{"compound": "Ce2Cl5O2", "space_group": "Cmmm, no. 65", "system": "-2.25% biaxial strain in the (010) plane", "method": "DFT (r2SCAN)", "volume per atom [Å³ per atom]": 26.2}
{"compound": "AgK2LiO4Pb", "space_group": "Cm, no. 8", "system": "on the lattice of K2NaLiPbO4", "method": "DFT (LDA)", "calculated electronic band gap [eV]": 0.20}
{"compound": "Be2Cd3Se4Te", "space_group": "R3m, no. 160", "method": "DFT (r2SCAN)", "B0 [GPa]": 53}
{"compound": "Ag3HfNaS4", "space_group": "Ima2, no. 46", "method": "DFT (r2SCAN)", "directionally averaged hole effective mass (harmonic mean) [m_e]": 1.389, "relative energy vs. P-43m ordering [meV/atom]": 74.05}